Relaxed structures from a DFT study of TiCpCl3 adsorbed on Al-terminated γ-TiAl(110) precovered with 5.8 C2H5 per nm²

They can include metastable forms and reference structures, such as a clean host or a free molecule. Learned potentials proposed many of the starting structures, and made any amorphous part.

A slab (Al48C21Cl3H45Ti37, net moment 0.1 μB), relaxed in rev-vdW-DF2 with the first 48 atoms held:
154
Lattice="12.1905 0 0 -4.0635 11.2331 0 0 0 30" pbc="T T F"
Al 0 1.404 6
Al 4.064 1.404 6
Al 8.127 1.404 6
Al 0 4.212 6
Al 4.064 4.212 6
Al 8.127 4.212 6
Al 0 7.021 6
Al 4.064 7.021 6
Al 8.127 7.021 6
Al 0 9.829 6
Al 4.064 9.829 6
Al 8.127 9.829 6
Ti 2.032 0 7.404
Ti 6.095 0 7.404
Ti 10.159 0 7.404
Ti 2.032 2.808 7.404
Ti 6.095 2.808 7.404
Ti 10.159 2.808 7.404
Ti -2.032 5.617 7.404
Ti 2.032 5.617 7.404
Ti 6.095 5.617 7.404
Ti -2.032 8.425 7.404
Ti 2.032 8.425 7.404
Ti 6.095 8.425 7.404
Al 0 1.404 8.808
Al 4.064 1.404 8.808
Al 8.127 1.404 8.808
Al 0 4.212 8.808
Al 4.064 4.212 8.808
Al 8.127 4.212 8.808
Al 0 7.021 8.808
Al 4.064 7.021 8.808
Al 8.127 7.021 8.808
Al 0 9.829 8.808
Al 4.064 9.829 8.808
Al 8.127 9.829 8.808
Ti 2.032 0 10.212
Ti 6.095 0 10.212
Ti 10.159 0 10.212
Ti 2.032 2.808 10.212
Ti 6.095 2.808 10.212
Ti 10.159 2.808 10.212
Ti -2.032 5.617 10.212
Ti 2.032 5.617 10.212
Ti 6.095 5.617 10.212
Ti -2.032 8.425 10.212
Ti 2.032 8.425 10.212
Ti 6.095 8.425 10.212
Al 4.09 1.407 11.592
Al 8.109 1.368 11.6
Al -0.014 4.187 11.604
Al 8.119 4.187 11.611
Al -0.007 6.984 11.602
Al 8.145 7.026 11.588
Al 0.002 9.799 11.62
Al 4.047 9.804 11.611
Al -0.006 1.423 11.699
Al 4.096 4.257 11.669
Al 4.057 7.038 11.698
Al 8.156 9.88 11.675
Ti 2.092 2.863 12.945
Ti 2.113 0.031 13.034
Ti 6.138 2.788 13.02
Ti 10.093 5.516 13.023
Ti 6.162 5.643 13.033
Ti -1.996 8.4 13.003
Ti 6.148 8.485 12.952
Ti 1.981 11.131 13.032
Ti 10.099 0.016 13.069
Ti 10.028 2.746 13.094
Ti 1.983 5.615 13.074
Ti 1.917 8.354 13.123
Al 7.949 1.308 14.343
Al 4.116 1.433 14.273
Al -0.01 4.103 14.258
Al -0.19 6.909 14.311
Al 8.155 7.055 14.265
Al 4.06 9.743 14.283
Al 7.959 4.224 14.732
Al -0.193 9.828 14.72
Al 8.59 9.84 14.725
Al 4.537 4.215 14.758
H 10.736 0.48 14.95
C 9.963 1.314 15.016
H 10.591 2.274 14.996
H 2.602 6.078 14.971
Al 1.253 1.47 15.136
C 1.783 6.859 15.092
Al 5.191 7.126 15.076
H 2.337 7.851 15.147
C 9.422 1.222 16.474
C 1.241 6.574 16.525
H 6.821 9.505 16.54
H 8.315 1.288 16.574
H 3.19 3.09 16.616
H 10.008 5.811 16.639
C 7.915 9.629 16.622
C 3.88 3.95 16.66
C 8.289 4.455 16.722
H 1.152 5.488 16.675
H 0.241 7.005 16.721
C 0.057 9.951 16.723
H 1.947 11.05 16.848
H 9.701 0.262 16.928
H 4.583 0.86 16.869
H 10.452 4.128 16.928
H 8.293 7.482 16.897
H 3.25 4.795 16.981
H 7.558 5.232 17.017
C 4.809 7.375 17.033
C 0.787 1.842 17.056
H 9.81 2.037 17.102
H 3.144 8.82 17.064
H 0.473 9.011 17.119
H -0.963 10.026 17.142
H -0.263 1.539 17.21
H 0.786 2.944 17.155
C 9.689 4.892 17.16
H 4.743 9.56 17.221
H 8.07 10.559 17.189
C 0.91 11.118 17.219
H 7.982 3.55 17.273
H 1.909 6.982 17.3
H 5.661 2.884 17.381
H 4.238 6.508 17.401
C 8.51 8.448 17.393
H 5.808 7.281 17.504
H -2.583 8.511 17.474
C 4.147 8.676 17.5
C 4.974 3.685 17.699
H 5.59 4.578 17.879
H 1.667 0.135 18.131
H 2.698 1.574 18.112
C 1.653 1.235 18.169
H 9.743 5.083 18.245
H 0.952 11.178 18.321
H 8.103 8.373 18.417
H 4.032 8.717 18.597
H 4.551 3.378 18.672
H 1.268 1.519 19.163
Cl 7.615 1.255 19.492
Cl 6.495 10.564 19.797
Cl 10.744 2.81 20.016
Ti 9.496 1.082 20.704
H 3.233 10.97 22.303
C 8.188 0.316 22.525
H 7.426 2.42 22.472
C 8.257 1.734 22.614
H 5.72 9.991 22.645
C 5.432 11.036 22.701
C 9.607 2.093 22.845
C 10.377 0.901 22.886
H 9.995 3.104 22.917
H 11.458 0.841 22.989

A slab (Al48C21Cl3H45Ti37), relaxed in rev-vdW-DF2 with the first 48 atoms held:
154
Lattice="12.1905 0 0 -4.0635 11.2331 0 0 0 30" pbc="T T F"
Al 0 1.404 6
Al 4.064 1.404 6
Al 8.127 1.404 6
Al 0 4.212 6
Al 4.064 4.212 6
Al 8.127 4.212 6
Al 0 7.021 6
Al 4.064 7.021 6
Al 8.127 7.021 6
Al 0 9.829 6
Al 4.064 9.829 6
Al 8.127 9.829 6
Ti 2.032 0 7.404
Ti 6.095 0 7.404
Ti 10.159 0 7.404
Ti 2.032 2.808 7.404
Ti 6.095 2.808 7.404
Ti 10.159 2.808 7.404
Ti -2.032 5.617 7.404
Ti 2.032 5.617 7.404
Ti 6.095 5.617 7.404
Ti -2.032 8.425 7.404
Ti 2.032 8.425 7.404
Ti 6.095 8.425 7.404
Al 0 1.404 8.808
Al 4.064 1.404 8.808
Al 8.127 1.404 8.808
Al 0 4.212 8.808
Al 4.064 4.212 8.808
Al 8.127 4.212 8.808
Al 0 7.021 8.808
Al 4.064 7.021 8.808
Al 8.127 7.021 8.808
Al 0 9.829 8.808
Al 4.064 9.829 8.808
Al 8.127 9.829 8.808
Ti 2.032 0 10.212
Ti 6.095 0 10.212
Ti 10.159 0 10.212
Ti 2.032 2.808 10.212
Ti 6.095 2.808 10.212
Ti 10.159 2.808 10.212
Ti -2.032 5.617 10.212
Ti 2.032 5.617 10.212
Ti 6.095 5.617 10.212
Ti -2.032 8.425 10.212
Ti 2.032 8.425 10.212
Ti 6.095 8.425 10.212
Al 4.087 1.407 11.595
Al 8.112 1.366 11.599
Al -0.016 4.186 11.604
Al 8.124 4.182 11.614
Al -0.013 6.984 11.597
Al 8.15 7.025 11.593
Al -0.003 9.8 11.615
Al 4.048 9.802 11.607
Al -0.006 1.422 11.699
Al 4.095 4.263 11.672
Al 4.057 7.038 11.7
Al 8.158 9.878 11.669
Ti 2.094 2.865 12.947
Ti 6.159 8.482 12.95
Ti 2.106 0.025 13.033
Ti 6.132 2.789 13.016
Ti 10.099 5.512 13.022
Ti 6.173 5.64 13.031
Ti -1.996 8.406 13.012
Ti 1.971 11.129 13.029
Ti 10.103 0.004 13.073
Ti 10.032 2.735 13.107
Ti 1.974 5.62 13.07
Ti 1.904 8.355 13.111
Al 7.936 1.295 14.321
Al 4.107 1.433 14.282
Al -0.011 4.107 14.261
Al -0.191 6.91 14.312
Al 8.172 7.05 14.279
Al 4.055 9.725 14.265
Al 4.49 4.228 14.72
Al 7.967 4.216 14.723
Al -0.163 9.829 14.714
Al 8.569 9.839 14.729
H 10.729 0.48 14.969
H 2.598 6.091 14.969
C 9.925 1.28 15.053
Al 1.219 1.487 15.111
H 10.506 2.263 15.083
C 1.791 6.887 15.062
Al 5.295 7.088 15.112
H 2.369 7.871 15.094
C 9.349 1.077 16.487
C 1.221 6.668 16.498
H 8.283 1.369 16.606
H 2.835 3.681 16.612
C 3.862 4.081 16.642
H 0.152 6.942 16.615
H 6.905 9.344 16.62
C 8.288 4.35 16.72
C 7.948 9.701 16.656
C 0.123 9.933 16.718
H 5.931 0.022 16.813
H 9.409 0.013 16.758
H 1.301 5.607 16.771
H 10.035 5.669 16.767
H 10.441 3.958 16.921
H 2.272 9.542 16.94
C 0.775 1.89 17.029
H 7.576 5.131 17.044
C 4.848 7.511 17.026
H -0.593 10.707 17.046
H 4.822 2.154 17.086
H 0.808 2.992 17.115
H 3.784 5.078 17.104
H 8.83 7.74 17.105
H 4.926 8.613 17.089
H 7.916 10.706 17.105
H -0.28 1.627 17.211
H 9.888 1.674 17.239
H 7.95 3.428 17.221
C 9.692 4.717 17.207
H 1.757 7.273 17.247
H 3.778 7.29 17.183
H -0.221 8.999 17.193
C 1.518 10.295 17.23
C 4.762 3.18 17.493
H 5.796 3.552 17.535
C 8.803 8.764 17.518
H -2.344 9.104 17.577
H 2.717 1.511 17.986
H 6.748 7.096 18.044
H 1.572 0.172 18.142
C 1.654 1.269 18.124
C 5.677 6.873 18.149
H 5.573 5.779 18.166
H 9.735 4.816 18.305
H 1.544 10.391 18.331
H 4.406 3.093 18.534
H 8.426 8.681 18.554
H 3.942 10.071 18.767
H 6.613 10.446 18.896
H 1.362 1.634 19.122
H 5.366 7.244 19.141
Cl 7.262 1.66 19.557
C 4.547 10.079 19.669
C 5.946 10.277 19.738
Cl 10.701 2.129 20.054
Ti 8.976 0.906 20.78
C 4.054 9.951 20.996
C 6.323 10.268 21.109
H 3.01 9.841 21.28
H 7.325 10.443 21.493
C 5.156 10.055 21.884
Cl 8.56 1.711 22.815
H 5.105 10.029 22.968

A slab (Al48C21Cl3H45Ti37), relaxed in rev-vdW-DF2 with the first 48 atoms held:
154
Lattice="12.1905 0 0 -4.0635 11.2331 0 0 0 30" pbc="T T F"
Al 0 1.404 6
Al 4.064 1.404 6
Al 8.127 1.404 6
Al 0 4.212 6
Al 4.064 4.212 6
Al 8.127 4.212 6
Al 0 7.021 6
Al 4.064 7.021 6
Al 8.127 7.021 6
Al 0 9.829 6
Al 4.064 9.829 6
Al 8.127 9.829 6
Ti 2.032 0 7.404
Ti 6.095 0 7.404
Ti 10.159 0 7.404
Ti 2.032 2.808 7.404
Ti 6.095 2.808 7.404
Ti 10.159 2.808 7.404
Ti -2.032 5.617 7.404
Ti 2.032 5.617 7.404
Ti 6.095 5.617 7.404
Ti -2.032 8.425 7.404
Ti 2.032 8.425 7.404
Ti 6.095 8.425 7.404
Al 0 1.404 8.808
Al 4.064 1.404 8.808
Al 8.127 1.404 8.808
Al 0 4.212 8.808
Al 4.064 4.212 8.808
Al 8.127 4.212 8.808
Al 0 7.021 8.808
Al 4.064 7.021 8.808
Al 8.127 7.021 8.808
Al 0 9.829 8.808
Al 4.064 9.829 8.808
Al 8.127 9.829 8.808
Ti 2.032 0 10.212
Ti 6.095 0 10.212
Ti 10.159 0 10.212
Ti 2.032 2.808 10.212
Ti 6.095 2.808 10.212
Ti 10.159 2.808 10.212
Ti -2.032 5.617 10.212
Ti 2.032 5.617 10.212
Ti 6.095 5.617 10.212
Ti -2.032 8.425 10.212
Ti 2.032 8.425 10.212
Ti 6.095 8.425 10.212
Al 4.088 1.408 11.595
Al 8.112 1.367 11.599
Al -0.016 4.186 11.604
Al 8.124 4.183 11.614
Al -0.013 6.984 11.597
Al 8.15 7.025 11.593
Al -0.003 9.801 11.615
Al 4.048 9.803 11.607
Al -0.006 1.422 11.699
Al 4.095 4.263 11.672
Al 4.057 7.039 11.7
Al 8.158 9.879 11.67
Ti 2.095 2.865 12.947
Ti 6.158 8.483 12.949
Ti 2.107 0.026 13.033
Ti 6.133 2.791 13.016
Ti 10.099 5.512 13.022
Ti 6.173 5.642 13.033
Ti -1.995 8.406 13.012
Ti 1.971 11.129 13.028
Ti 10.102 0.005 13.072
Ti 10.031 2.736 13.106
Ti 1.974 5.62 13.07
Ti 1.904 8.354 13.11
Al 7.936 1.296 14.32
Al 4.108 1.435 14.282
Al -0.011 4.107 14.261
Al -0.19 6.91 14.312
Al 8.172 7.052 14.279
Al 4.055 9.726 14.265
Al 4.494 4.229 14.724
Al 7.967 4.217 14.724
Al -0.16 9.83 14.715
Al 8.571 9.84 14.728
H 10.729 0.48 14.969
H 2.598 6.091 14.97
C 9.925 1.281 15.051
Al 1.222 1.488 15.111
H 10.507 2.263 15.082
C 1.792 6.887 15.062
Al 5.294 7.094 15.114
H 2.369 7.87 15.095
C 9.347 1.08 16.485
C 1.221 6.667 16.498
H 8.283 1.378 16.604
H 2.84 3.681 16.616
C 3.867 4.081 16.645
H 0.151 6.94 16.614
H 6.906 9.345 16.618
C 8.289 4.355 16.719
C 7.949 9.703 16.655
C 0.128 9.934 16.718
H 5.938 0.02 16.81
H 9.4 0.015 16.756
H 1.301 5.605 16.77
H 10.036 5.676 16.757
H 10.443 3.967 16.922
H 2.278 9.54 16.938
C 0.778 1.891 17.029
H 7.576 5.136 17.042
C 4.845 7.517 17.029
H -0.586 10.709 17.047
H 4.828 2.154 17.087
H 0.812 2.993 17.116
H 3.789 5.077 17.108
H 8.832 7.744 17.11
H 4.916 8.62 17.094
H 7.915 10.71 17.101
H -0.278 1.629 17.211
H 9.889 1.674 17.237
H 7.954 3.434 17.225
C 9.693 4.727 17.203
H 1.756 7.27 17.248
H 3.777 7.289 17.186
H -0.216 9 17.194
C 1.525 10.294 17.229
C 4.767 3.179 17.496
H 5.8 3.552 17.54
C 8.804 8.77 17.519
H -2.342 9.11 17.576
H 2.718 1.511 17.989
H 6.748 7.109 18.045
H 1.573 0.172 18.143
C 1.655 1.268 18.125
H 5.579 5.787 18.165
C 5.678 6.881 18.15
H 9.737 4.833 18.301
H 1.552 10.391 18.329
H 4.409 3.09 18.537
H 8.428 8.69 18.555
H 6.573 10.465 18.85
H 3.911 10.014 18.903
H 1.362 1.633 19.123
H 5.366 7.249 19.143
Cl 7.284 1.637 19.547
C 5.965 10.307 19.738
C 4.57 10.07 19.765
Cl 10.711 2.19 20.035
Ti 9.012 0.943 20.785
C 4.167 9.976 21.124
C 6.429 10.352 21.082
H 7.449 10.564 21.393
H 3.147 9.85 21.48
C 5.32 10.137 21.936
Cl 8.574 1.779 22.803
H 5.339 10.148 23.021

A slab (Al48C21Cl3H45Ti37), relaxed in rev-vdW-DF2 with the first 48 atoms held:
154
Lattice="12.1905 0 0 -4.0635 11.2331 0 0 0 30" pbc="T T F"
Al 0 1.404 6
Al 4.064 1.404 6
Al 8.127 1.404 6
Al 0 4.212 6
Al 4.064 4.212 6
Al 8.127 4.212 6
Al 0 7.021 6
Al 4.064 7.021 6
Al 8.127 7.021 6
Al 0 9.829 6
Al 4.064 9.829 6
Al 8.127 9.829 6
Ti 2.032 0 7.404
Ti 6.095 0 7.404
Ti 10.159 0 7.404
Ti 2.032 2.808 7.404
Ti 6.095 2.808 7.404
Ti 10.159 2.808 7.404
Ti -2.032 5.617 7.404
Ti 2.032 5.617 7.404
Ti 6.095 5.617 7.404
Ti -2.032 8.425 7.404
Ti 2.032 8.425 7.404
Ti 6.095 8.425 7.404
Al 0 1.404 8.808
Al 4.064 1.404 8.808
Al 8.127 1.404 8.808
Al 0 4.212 8.808
Al 4.064 4.212 8.808
Al 8.127 4.212 8.808
Al 0 7.021 8.808
Al 4.064 7.021 8.808
Al 8.127 7.021 8.808
Al 0 9.829 8.808
Al 4.064 9.829 8.808
Al 8.127 9.829 8.808
Ti 2.032 0 10.212
Ti 6.095 0 10.212
Ti 10.159 0 10.212
Ti 2.032 2.808 10.212
Ti 6.095 2.808 10.212
Ti 10.159 2.808 10.212
Ti -2.032 5.617 10.212
Ti 2.032 5.617 10.212
Ti 6.095 5.617 10.212
Ti -2.032 8.425 10.212
Ti 2.032 8.425 10.212
Ti 6.095 8.425 10.212
Al 4.087 1.41 11.594
Al 8.114 1.37 11.598
Al -0.017 4.187 11.607
Al 8.125 4.186 11.616
Al -0.016 6.986 11.598
Al 8.151 7.025 11.595
Al -0.003 9.802 11.614
Al 4.048 9.804 11.604
Al -0.007 1.423 11.7
Al 4.095 4.263 11.671
Al 4.058 7.039 11.698
Al 8.158 9.88 11.672
Ti 2.093 2.866 12.948
Ti 6.158 8.484 12.946
Ti 2.109 0.028 13.033
Ti 6.132 2.796 13.016
Ti 10.1 5.517 13.029
Ti 6.17 5.642 13.035
Ti -1.994 8.41 13.018
Ti 1.973 11.134 13.022
Ti 10.103 0.007 13.072
Ti 10.033 2.742 13.111
Ti 1.974 5.623 13.065
Ti 1.908 8.357 13.102
Al 7.938 1.299 14.313
Al 4.108 1.44 14.281
Al -0.005 4.114 14.267
Al -0.183 6.915 14.318
Al 8.169 7.053 14.28
Al 4.054 9.729 14.259
Al 7.969 4.219 14.721
Al -0.148 9.837 14.711
Al 8.534 9.848 14.709
Al 4.521 4.228 14.753
H 10.722 0.478 14.97
H 2.615 6.097 14.951
C 1.812 6.898 15.036
C 9.919 1.278 15.062
Al 1.223 1.488 15.116
H 10.5 2.259 15.093
Al 5.286 7.106 15.114
H 2.396 7.88 15.063
C 9.349 1.065 16.499
C 1.245 6.695 16.473
H 8.278 1.334 16.613
H 2.844 3.7 16.626
H 0.16 6.919 16.578
H 6.899 9.305 16.623
C 7.926 9.706 16.639
H 5.939 0.087 16.735
C 3.876 4.085 16.669
C 8.27 4.333 16.724
C 0.166 9.957 16.713
H 9.432 0.004 16.777
H 1.367 5.648 16.782
H 10.013 5.653 16.802
H 10.429 3.946 16.924
H 2.329 9.623 16.909
C 0.772 1.897 17.03
C 4.837 7.518 17.027
H 4.795 2.143 17.136
H 0.82 2.998 17.111
H 3.803 5.08 17.134
H 7.557 5.109 17.055
H 8.878 7.778 17.084
H 4.863 8.621 17.11
H -0.573 10.703 17.055
H 7.854 10.703 17.099
H -0.289 1.646 17.197
H 9.881 1.675 17.244
H 7.927 3.402 17.205
C 9.671 4.691 17.223
H 3.785 7.243 17.208
H 1.744 7.343 17.21
H -0.134 9.005 17.183
C 1.562 10.366 17.191
C 4.742 3.169 17.543
C 8.832 8.808 17.486
H -2.323 9.18 17.507
H 5.779 3.529 17.613
H 2.697 1.489 18.006
H 6.78 7.146 17.985
C 1.628 1.271 18.141
H 5.632 5.807 18.148
C 5.718 6.903 18.125
H 1.517 0.178 18.177
H 9.717 4.768 18.324
H 1.622 10.486 18.287
H 8.489 8.733 18.533
H 4.351 3.092 18.572
H -1.424 7.039 18.806
H 1.342 1.664 19.131
H 5.425 7.271 19.122
Cl 0.735 4.838 19.536
H -0.084 9.274 19.498
C -1.202 7.368 19.818
Cl 2.534 7.836 19.962
C -0.498 8.539 20.183
Ti 0.827 6.672 20.821
C -1.526 6.659 21.008
H -2.031 5.697 21.056
C -0.374 8.552 21.598
C -1.024 7.398 22.107
H 0.163 9.294 22.184
Cl 1.633 5.921 22.759
H -1.079 7.106 23.151

A slab (Al48C21Cl3H45Ti37), relaxed in rev-vdW-DF2 with the first 48 atoms held:
154
Lattice="12.1905 0 0 -4.0635 11.2331 0 0 0 30" pbc="T T F"
Al 0 1.404 6
Al 4.064 1.404 6
Al 8.127 1.404 6
Al 0 4.212 6
Al 4.064 4.212 6
Al 8.127 4.212 6
Al 0 7.021 6
Al 4.064 7.021 6
Al 8.127 7.021 6
Al 0 9.829 6
Al 4.064 9.829 6
Al 8.127 9.829 6
Ti 2.032 0 7.404
Ti 6.095 0 7.404
Ti 10.159 0 7.404
Ti 2.032 2.808 7.404
Ti 6.095 2.808 7.404
Ti 10.159 2.808 7.404
Ti -2.032 5.617 7.404
Ti 2.032 5.617 7.404
Ti 6.095 5.617 7.404
Ti -2.032 8.425 7.404
Ti 2.032 8.425 7.404
Ti 6.095 8.425 7.404
Al 0 1.404 8.808
Al 4.064 1.404 8.808
Al 8.127 1.404 8.808
Al 0 4.212 8.808
Al 4.064 4.212 8.808
Al 8.127 4.212 8.808
Al 0 7.021 8.808
Al 4.064 7.021 8.808
Al 8.127 7.021 8.808
Al 0 9.829 8.808
Al 4.064 9.829 8.808
Al 8.127 9.829 8.808
Ti 2.032 0 10.212
Ti 6.095 0 10.212
Ti 10.159 0 10.212
Ti 2.032 2.808 10.212
Ti 6.095 2.808 10.212
Ti 10.159 2.808 10.212
Ti -2.032 5.617 10.212
Ti 2.032 5.617 10.212
Ti 6.095 5.617 10.212
Ti -2.032 8.425 10.212
Ti 2.032 8.425 10.212
Ti 6.095 8.425 10.212
Al 4.087 1.409 11.595
Al 8.114 1.369 11.598
Al -0.017 4.186 11.606
Al 8.125 4.184 11.616
Al -0.016 6.985 11.597
Al 8.151 7.024 11.595
Al -0.004 9.801 11.614
Al 4.048 9.803 11.604
Al -0.006 1.422 11.7
Al 4.094 4.262 11.672
Al 4.058 7.038 11.698
Al 8.158 9.879 11.671
Ti 2.093 2.864 12.948
Ti 6.158 8.482 12.947
Ti 2.109 0.025 13.034
Ti 6.131 2.793 13.016
Ti 10.101 5.514 13.029
Ti 6.17 5.641 13.035
Ti -1.993 8.408 13.018
Ti 1.972 11.132 13.023
Ti 10.103 0.004 13.072
Ti 10.033 2.739 13.111
Ti 1.973 5.621 13.064
Ti 1.907 8.356 13.102
Al 7.938 1.296 14.312
Al 4.107 1.437 14.282
Al -0.005 4.111 14.267
Al -0.183 6.913 14.317
Al 8.169 7.05 14.28
Al 4.054 9.726 14.26
Al 7.967 4.215 14.719
Al -0.149 9.834 14.716
Al 8.539 9.844 14.715
Al 4.518 4.226 14.75
H 10.723 0.475 14.971
H 2.615 6.095 14.95
C 1.813 6.897 15.034
C 9.918 1.274 15.063
Al 1.22 1.484 15.114
H 10.496 2.256 15.097
Al 5.286 7.104 15.115
H 2.398 7.878 15.061
C 9.347 1.054 16.499
C 1.244 6.699 16.471
H 8.276 1.326 16.614
H 2.838 3.694 16.62
H 0.16 6.926 16.572
H 6.905 9.289 16.627
C 7.932 9.689 16.644
H 5.936 0.091 16.735
C 3.87 4.081 16.665
C 8.273 4.322 16.722
C 0.165 9.957 16.718
H 10.029 5.623 16.797
H 1.363 5.652 16.782
H 5.364 11.225 16.772
H 10.428 3.911 16.91
H 2.328 9.628 16.917
C 0.766 1.883 17.029
C 4.834 7.511 17.028
H 4.791 2.14 17.135
H 0.807 2.984 17.116
H 3.793 5.076 17.131
H 7.57 5.106 17.057
H 8.881 7.756 17.079
H 4.86 8.614 17.114
H -0.575 10.704 17.058
H 7.862 10.683 17.11
H -0.292 1.623 17.195
H 9.88 1.659 17.248
H 7.92 3.394 17.202
C 9.68 4.663 17.216
H 3.781 7.238 17.206
H 1.743 7.348 17.206
H -0.133 9.008 17.196
C 1.56 10.371 17.195
C 4.736 3.167 17.54
C 8.838 8.784 17.485
H -2.316 9.154 17.506
H 5.773 3.528 17.61
H 2.693 1.489 18.007
H 6.773 7.14 17.994
C 1.627 1.257 18.136
H 5.629 5.796 18.142
C 5.711 6.892 18.126
H 1.53 0.162 18.16
H 9.73 4.735 18.317
H 1.617 10.495 18.291
H 8.497 8.704 18.533
H 4.345 3.092 18.57
H -1.308 6.982 18.706
H 1.334 1.635 19.13
H 5.411 7.252 19.125
Cl 0.902 4.765 19.53
H -0.143 9.236 19.617
C -1.154 7.25 19.748
Cl 2.507 7.867 19.956
C -0.542 8.432 20.229
H -1.941 5.452 20.825
Ti 0.865 6.606 20.806
C -1.493 6.442 20.869
C -0.486 8.351 21.645
C -1.087 7.126 22.039
H -0.024 9.078 22.309
Cl 1.696 5.922 22.758
H -1.172 6.757 23.057
